Computed values

Calculations on BiSbS4 (space group Cm) with LDA (remark: doubtful: it includes the strain energy of another functional's geometry) yield a mixing energy relative to BiS2 and SbS2 in the C2/m structure of 0.985 meV atom⁻¹.